First-principles data

r2SCAN predicts that Sr3Ga2Si4 (C2/m, No. 12) has an elastic constant (C46) of -4.8 GPa.

r2SCAN predicts that LuAm2TaO6 (P21/c, No. 14) has a nearest neighbours (Ta–O) of 2.01 Å, a nearest neighbours (Lu–O) of 2.20 Å and a nearest neighbours (Am–O) of 2.47 Å.

r²SCAN+rVV10 predicts that La6SbAs3P2 (C2/m, No. 12) has an electrons per atom (filled shells, La 5d) of 1.9, an electrons per atom (filled shells, La 4f) of 0.2, a band centre from the Fermi level (filled shells, La 4f) of -1.20 eV, an electrons per atom (filled shells, Sb 5s) of 1.5, a band centre from the Fermi level (filled shells, Sb 5s) of -8.27 eV and an electrons per atom (filled shells, Sb 5p) of 3.8.

r2SCAN gives Pd2Sn3 (P63/mmc, No. 194) a volume of 22 Å³/atom.

r²SCAN+rVV10 predicts that Cm2BrCl5 (Pm, No. 6) has a mean Bader basin volume (Cm) of 18.2 Å³, a mean Bader basin volume (Br) of 31.0 Å³ and a mean Bader basin volume (Cl) of 25.9 Å³.

r²SCAN+rVV10 predicts that C16H26Cl4N2O8Pt (P-1, No. 2) has a mean Bader charge (N) of -1.04 e, a mean Bader charge (H) of 0.26 e, a mean Bader charge (Pt) of 0.55 e, a mean Bader charge (C) of 0.42 e, a mean Bader charge (O) of -1.22 e and a mean Bader charge (Cl) of -0.54 e.

r2SCAN gives Ir-193 Mossbauer data on MgIrP (Pnma, No. 62) an isomer shift against Ir metal (Ir) of -0.26 mm/s.

r²SCAN+rVV10 predicts that Cs2PdPo2 (Immm) has a distance to the next valence band of 0.09 eV.

r2SCAN gives Bi4MgO9 (P2/c) an energy above hull of 68 meV/atom, a cohesive energy of 3.90 eV/atom, a density of 8.38 g/cm³ and a formation energy with spin-orbit coupling of -1.169 eV/atom.

r2SCAN predicts that Ca3In2Sn4 (C2/m, No. 12) has a mean Bader basin volume (Ca) of 16.2 Å³, a mean Bader basin volume (In) of 28.5 Å³ and a mean Bader basin volume (Sn) of 39.2 Å³.

r2SCAN gives CaAl2B28 (P1, No. 1) an elastic constant (C11) of 423 GPa, an elastic constant (C12) of 66.1 GPa, an elastic constant (C13) of 80.0 GPa, an elastic constant (C22) of 437 GPa, an elastic constant (C23) of 62.4 GPa and an elastic constant (C33) of 471 GPa.

r2SCAN predicts that Pb2Ge(SeO3)4 (P21/c) has a volume of 15 Å³/atom.

r2SCAN predicts that BaSrZrO4 (I4mm, No. 107) has a mean Bader basin volume (Ba) of 23.7 Å³, a mean Bader basin volume (Sr) of 18.1 Å³, a mean Bader basin volume (Zr) of 9.7 Å³ and a mean Bader basin volume (O) of 15.5 Å³.

r²SCAN+rVV10 predicts that C6H4Ag2AsNO6 (P21) has a mean electron effective mass of 7.50 m_e.

r2SCAN gives Ba4Rh3C5 (C2/m, No. 12) a mean Bader charge (Ba) of 1.33 e, a mean Bader charge (Rh) of -0.37 e and a mean Bader charge (C) of -0.84 e.

r²SCAN shifted to the HSE06 gap with spin–orbit coupling predicts that calcium telluride (P63/mmc, No. 194) has a refractive index at 589 nm (across c) of 2.57 and a refractive index at 589 nm (along c) of 2.59.

r2SCAN predicts that Ca2NiRhGa (Imm2, No. 44) has an elastic constant (C44) of 23.7 GPa, an elastic constant (C55) of 46.8 GPa and an elastic constant (C66) of 30.3 GPa.

r2SCAN gives tin(II) carbonate (Pnma, No. 62) a theoretical least direct gap of 3.74 eV and a theoretical band gap with spin-orbit coupling of 2.96 eV.

r2SCAN gives DyFe4Al8 (I4/mmm, No. 139) a mean interband ε2 from 800 to 2500 nm of 33.

r²SCAN+rVV10 predicts that C13H19N3S2 (P-1) has a nearest neighbours (H–N) of 1.03 Å, a nearest neighbours (C–H) of 1.08 Å, a nearest neighbours (C–N) of 1.30 Å, a nearest neighbours (C–C) of 1.37 Å and a nearest neighbours (C–S) of 1.67 Å.

r2SCAN gives RbFeNbSe3 (P21/m, No. 11) a distance to the next valence band of its spin of 0.23 eV.

r²SCAN+U+rVV10 gives TlSrMnBr5 (C2/c, No. 15) a formation energy of -1.5 eV/atom.

r2SCAN predicts that Pt2NiAl (P4/mmm, No. 123) has a states at the Fermi level per eV per atom of its element (Pt 5d) of 0.29, a states at the Fermi level per eV per atom of its element (Ni 3d) of 0.72 and a states at the Fermi level per eV per atom of its element (Al 3p) of 0.094.

r2SCAN gives GdY2Mg3HgAl2 (Amm2, No. 38) a mean Bader basin volume (Gd) of 21.6 Å³, a mean Bader basin volume (Y) of 18.9 Å³, a mean Bader basin volume (Mg) of 8.5 Å³, a mean Bader basin volume (Hg) of 47.5 Å³ and a mean Bader basin volume (Al) of 41.6 Å³.

r²SCAN+rVV10 shifted to the HSE06 gap predicts that NaInSeS (I212121) has a refractive index at 589 nm (along a) of 2.34, a refractive index at 589 nm (along b) of 2.33 and a refractive index at 589 nm (along c) of 2.27.

r²SCAN+rVV10 gives Tl4Pd3Cl10 (I-42d, No. 122) a mean Bader basin volume (Tl) of 29.3 Å³, a mean Bader basin volume (Pd) of 18.8 Å³ and a mean Bader basin volume (Cl) of 25.9 Å³.

r²SCAN+rVV10 shifted to the HSE06 gap predicts that Rb2Na3Br5 (C2/m, No. 12) has a refractive index at long wavelengths of 1.64, an electronic permittivity of 2.70, a refractive index at 589 nm of 1.67, a birefringence at long wavelengths of 0.006, a birefringence at 589 nm of 0.006 and a Abbe number of 37.

r2SCAN predicts that Ti4Co5Al (P4/mmm, No. 123) (remark: metallic, and in good metals electrons carry most of the heat) has a bulk over shear modulus of 1.70, a longitudinal sound speed of 6.66 km/s, a transverse sound speed of 3.82 km/s, a mean sound speed of 4.25 km/s, a Debye temperature of 538 K and a minimum lattice thermal conductivity of 1.4 W/(m K).

r2SCAN predicts that Tl2TiO3 (Pnma) has a volume of 19 Å³/atom.

r2SCAN predicts that Zr6PtSi2 (P-62m) has a plasma frequency of 3.00 eV, a rms Fermi velocity of 2.86 ×10⁵ m/s, a resistivity times mean free path of 16.6 ×10⁻¹⁶ Ω m², a lowest plasma frequency of 1.94 eV, a highest plasma frequency of 4.42 eV and a resistivity times mean free path along best axis of 8.00 ×10⁻¹⁶ Ω m².

r2SCAN gives Ca2Cu5Ga4 (Fmmm, No. 69) an interband ε2 (3 eV) of 8.8 and an interband ε2 (5 eV) of 6.3.

r²SCAN+rVV10 gives K3NaIn2Br6 (C2/m) a hole mass (at 4° from a) of 3.0 m_e, a hole mass (along b) of 3.4 m_e and a hole mass (at 4° from the normal to the ab plane) of 19 m_e.